Within HSE06 with spin-orbit coupling where it matters, at 300 K, BiNb2O6F (Imma) is found to have a density-of-states mass of the electrons in HSE06 of 0.80 mₑ.